Simulation summary

The band of the antisymmetric C-H stretch of CH3 bonded to Si (6 modes per cell) at the reacting site after the step O-H* + SiMe3(NMe2) → O-SiMe3* + HNMe2 on Ge(100)-2×1 saturated with one OH and one H per dimer (OH groups aligned on one side of the row) (supercell cross-section 1.3 nm²) was studied in rev-vdW-DF2 (remark: not checked against measurements; the product may have lower forms), where its surface-normal component of the infrared intensity per cell equals 15 km/mol. The band of the bend of SiH bonded to two Cl and Si (the higher in wavenumber of 2 such; one mode per cell) at the reacting site after the step SiH2Cl2(g) → SiHCl2* + H* (at the two atoms of one dimer (bare Si and bare Si)) on silicon (001) (clean, 2x1 reconstruction) (supercell cross-section 2.4 nm²) was studied in r2SCAN+rVV10 (remark: not checked against measurements; this method's intensities are noisy on Si and Ge, and weak ones by twofold or more; the product may have lower forms), where its surface-normal component of the infrared intensity per cell equals 0.1 km/mol. The band of the O-H stretch of OH bonded to two Hf (the highest in wavenumber of 3 such; one mode per cell) on amorphous HfO2 with 6.7 OH per nm² (1.2 nm² cell) was studied in DFT (PBEsol) (remark: not checked against measurements; one small patch, and a learned potential made the glass), where its surface-normal component of the infrared intensity per cell equals 44 km/mol. Within rev-vdW-DF2, the band of the C-O stretch of CO bonded to Mo (the lower in wavenumber of 2 such; 4 modes per cell) at the reacting site after the step Mo(CO)6 → Mo(CO)5* + CO on (0001) surface of β-Si3N4 bearing 6.0 NH2 and 6.0 NH per square nanometer (supercell cross-section 1.5 nm²) (remark: not checked against measurements; the product may have lower forms) is found to have a surface-normal component of the infrared intensity per cell of 580 km/mol. Within DFT (PBEsol), the band of the rock of CH2 bonded to C and S (mixed with the rock of CH3 bonded to C; one mode per cell) at the reacting site after the step EtSH → SEt* + H* (EtSH dissociates at a bond to H) on bare Ru(0001) surface (supercell cross-section 1.0 nm²) (remark: not checked against measurements; the product may have lower forms) is found to have a surface-normal component of the infrared intensity per cell of 0.0 km/mol. Within rev-vdW-DF2, the band of the antisymmetric C-H stretch of CH3 bonded to C (2 modes per cell) at the reacting site after the step O-H* + Si(nPr)(OMe)3 → O-Si(nPr)(OMe)2* + MeOH on low-cristobalite SiO2(101) (single-silanol coverage: 4.9 nm⁻²) (supercell cross-section 1.6 nm²) (remark: not checked against measurements; the product may have lower forms) is found to have a surface-normal component of the infrared intensity per cell of 19 km/mol. The band of the antisymmetric C-H stretch of CH3 bonded to C (6 modes per cell) at the reacting site after the step AsH2C(CH3)3(g) → AsHC(CH3)3* + H* (at two bonded surface atoms (bare Al and bare As)) on clean AlAs(110) (1.4 nm² cell) was studied in DFT (PBEsol) (remark: not checked against measurements; the product may have lower forms; rough, from few k-points), where its infrared intensity per cell, sum of the two in-plane polarizations equals 84 km/mol. The band of the O-H stretch of hydrogen-bonded OH bonded to two Al and Mo (the lower in wavenumber of 2 such; one mode per cell) at the reacting site after the step O-H* + MoOCl4 → O-MoOCl3* + HCl on hydroxylated α-Al2O3(0001) with a bridging OH density of 15.3 nm⁻² (supercell cross-section 1.4 nm²) was studied in DFT (PBEsol) (remark: not checked against measurements; the product may have lower forms; rough, from few k-points), where its infrared intensity per cell, sum of the two in-plane polarizations equals 910 km/mol.